{"compound": "LaNi3Zn2", "space_group": "Cmcm", "system": "(1 1 0) slab, 12.2 Å thick film", "method": "PBEsol", "work function [eV]": 3.65}